Co4Pd3Ni3 in P3m1, +2% uniaxial strain along [11-20] by PBEsol → mean transverse strain -0.615 %
tetragonal CoPtPdNi₅ in P4/mmm, No. 123, uniaxially strained by -1% along [110] by PBEsol → mean transverse strain 0.334 %
2H-LiTaS₂, uniaxially strained by -1% along [11̄00] by r²SCAN → mean transverse strain 0.215 %
tetragonal V₂Pd₃ in I4/mmm, No. 139, uniaxially strained by -1.5% along [110] by r²SCAN → mean transverse strain 0.635 %
Mg3Cu2Zn2P4 in P-3m1, -2.4% uniaxial strain along [11-20] by r²SCAN → mean transverse strain 0.797 %
chalcopyrite CuGaS2 in I-42d, -1% uniaxial strain along [110] by HSE06 → mean transverse strain 0.163 %
W2B in I4/mcm, -1.5% uniaxial strain along [001] by r²SCAN → mean transverse strain 0.492 %
trigonal SrZn₂Sb₂ in P3̄m1, No. 164, uniaxially strained by +2.4% along [11̄00] by r²SCAN → mean transverse strain -0.557 %
trigonal Hf₂Ni₃CuGa₂ in P3m1, No. 156, uniaxially strained by +0.75% along [0001] by r²SCAN → mean transverse strain -0.176 %
MnFe3Ni12 in P4/mmm, +1% uniaxial strain along [110] by PBEsol → mean transverse strain -0.273 %
hexagonal Ga₂AlN₂P in P6₃mc, No. 186, uniaxially strained by -1.5% along [11̄00] by r2SCAN+rVV10 → mean transverse strain 0.379 %
hexagonal Cs₄K₂SbP in P6̄m2, No. 187, uniaxially strained by +2% along [0001] by HSE06 → mean transverse strain -0.429 %
Y5N in R-3m, -1.5% uniaxial strain along [1-100] by r²SCAN → mean transverse strain 0.361 %
wurtzite AlAs, uniaxially strained by -1% along [0001] by PBEsol → mean transverse strain 0.208 %
tetragonal Ta₅Mn₄Ir in P4/mmm, No. 123, uniaxially strained by +1.2% along [110] by r²SCAN → mean transverse strain -0.416 %
trigonal BaSrCo₄O₈ in P3̄, No. 147, uniaxially strained by +1.5% along [0001] by PBEsol → mean transverse strain -0.467 %
tetragonal Eu₂Zn₇Al in P4̄m2, No. 115, uniaxially strained by +2% along [110] by PBEsol → mean transverse strain -0.630 %
tetragonal USb₂ in P4/nmm, No. 129, uniaxially strained by +1.5% along [110] by PBEsol → mean transverse strain -0.275 %
rhombohedral V₂Ta₃Nb₂C₇ in R3m, No. 160, uniaxially strained by +0.8% along [0001] by r²SCAN → mean transverse strain -0.204 %
Nb₂GaC MAX phase, uniaxially strained by -1% along [0001] by r²SCAN → mean transverse strain 0.342 %
Mo5Ge3 in I4/mcm, +0.75% uniaxial strain along [001] by r²SCAN → mean transverse strain -0.182 %
trigonal AlSiO₃ in P3̄1m, No. 162, uniaxially strained by +1% along [11̄00] by HSE06 → mean transverse strain -0.231 %
rhombohedral Al₆Si₅ in R3̄c, No. 167, uniaxially strained by +1% along [0001] by HSE06 → mean transverse strain -0.226 %
1:2 ordered perovskite Ba₃NiNb₂O₉, uniaxially strained by -0.75% along [112̄0] by r²SCAN → mean transverse strain 0.193 %